Calculated properties

| formula | space group | system | functional | remark | result |
|---|---|---|---|---|---|
| YGe<sub>3</sub> (001) surface | Cmcm, orthorhombic | thickness t = 3.9 Å | PBEsol | - | surface energy 0.99 J/m² |
| KNaLi<sub>2</sub>Te<sub>2</sub> (110) surface | Pmma, orthorhombic | thickness t = 9.3 Å | PBE | - | computed band gap 2.05 eV |
| YAgO<sub>2</sub> | P6<sub>3</sub>/mmc, hexagonal | - | PBEsol | - | lattice constant a 3.488 Å; lattice constant c 12.25 Å |
| TaW<sub>2</sub>N<sub>3</sub> | R32, rhombohedral | neutral Ta vacancy defect (Vac<sub>Ta</sub>), supercell size: 24 atoms, reference: pure elements | PET-OMat-S (machine-learned potential) | - | formation energy 0.45 eV |
| lithium metagermanate (Li<sub>2</sub>GeO<sub>3</sub>) | Cmc2<sub>1</sub>, orthorhombic | (110) surface, thickness t = 14.3 Å | PBEsol | - | electron affinity 2.63 eV |
| perovskite KMgF3 | Pm-3m | Cu substituting for Mg, 12.5% Cu | r2SCAN | - | lattice constant a 3.979 Å; mean distance from the doped site to its 6 nearest neighbours 2.013 Å; change in volume per atom 0.587 % |
| V<sub>2</sub>Mo<sub>8</sub>Ge<sub>3</sub>Si<sub>3</sub> | C2, monoclinic | neutral Mo vacancy defect (Va<sub>Mo</sub>) (13-fold site), calculated in a cell of 32 atoms | LDA | - | density of states within about 0.4 eV of the Fermi level 0.666 states/eV per atom |
| Bi<sub>2</sub>Sb<sub>2</sub>SeTe<sub>5</sub> | Pm, monoclinic | - | vdW-DF-cx | doubtful: the gap is so narrow that the bands may be inverted | hole mass (harmonic mean over directions) 0.065 m_e |
| SiGe<sub>3</sub>S<sub>4</sub>Se<sub>4</sub> | P1, triclinic | neutral Ge vacancy defect (Vac<sub>Ge</sub>) (site 2 of 3), supercell size: 36 atoms, reference: pure elements | LDA | - | formation energy 2.78 eV |
| simple cubic Ge | Pm-3m | Si substituting for Ge, 1 in 32 | PBE | - | substitution energy 0.41 eV |
| c-silicon (001) surface | - | H-terminated 12.2 Å slab | r2SCAN | - | ionization energy 5.13 eV |
| δ-titanium dihydride | - | substitutional Fe impurity at the Ti site (Fe<sub>Ti</sub>), 1-in-8 replacement | r2SCAN | - | substitution energy 2.18 eV |